DFT results

rev-vdW-DF2 predicts that ScGe2BiSe5 (space group P3m1) (-1% biaxial strain in the (0001) plane) has an ε⊥ (normal to the (0001) plane) of 0.917 %.
rVV10 predicts that GaGe2SbTe5 (space group P3m1) (-0.75% biaxial strain in the (0001) plane) has an ε⊥ (normal to the (0001) plane) of 0.878 %.
PBEsol gives ZrMoMn2Ru4 (space group R-3m) (+1.5% biaxial strain in the (0001) plane) an ε⊥ (normal to the (0001) plane) of -1.099 %.
rev-vdW-DF2 gives GaPbTe (space group R-3m) (-1% biaxial strain in the (0001) plane) an ε⊥ (normal to the (0001) plane) of 0.577 %.
PBEsol gives ScInAlN3 (space group P3m1) (-0.5% biaxial strain in the (0001) plane) an ε⊥ (normal to the (0001) plane) of 0.225 %.
PBEsol predicts that Au2In3Sb (space group R3m) (+1% biaxial strain in the (0001) plane) has an ε⊥ (normal to the (0001) plane) of -1.182 %.
PBE gives LiIO3 (space group P63) (-2% biaxial strain in the (0001) plane) an ε⊥ (normal to the (0001) plane) of 0.432 %.
r2SCAN predicts that HfRhGe (space group P-62m) (+0.75% biaxial strain in the (0001) plane) has an ε⊥ (normal to the (0001) plane) of -0.895 %.
PBE predicts that Sn3Ge3N8 (space group R3) (+0.8% biaxial strain in the (0001) plane) has an ε⊥ (normal to the (0001) plane) of -0.388 %.
PBEsol predicts that GaB4N3P2 (space group R3m) (+1% biaxial strain in the (0001) plane) has an ε⊥ (normal to the (0001) plane) of -0.263 %.
PBE+D3(BJ) predicts that Mo3WS5Se3 (space group P3m1) (+1.6% biaxial strain in the (0001) plane) has an ε⊥ (normal to the (0001) plane) of -0.565 %.
PBE+D3(BJ) gives tetradymite-type Sb2SeTe2 (-0.75% biaxial strain in the (0001) plane) an ε⊥ (normal to the (0001) plane) of 0.799 %.
PBE predicts that InGa2AlO6 (space group R3) (-0.5% biaxial strain in the (0001) plane) has an ε⊥ (normal to the (0001) plane) of 0.358 %.
PBE predicts that Si5Ge4Sn (space group R3m) (-1.6% biaxial strain in the (0001) plane) has an ε⊥ (normal to the (0001) plane) of 0.721 %.
PBEsol gives TaW2MoN4 (space group P3m1) (-1.2% biaxial strain in the (0001) plane) an ε⊥ (normal to the (0001) plane) of 1.062 %.
rev-vdW-DF2 predicts that FeTaS4 (space group P-6m2) (+3% biaxial strain in the (0001) plane) has an ε⊥ (normal to the (0001) plane) of -1.526 %.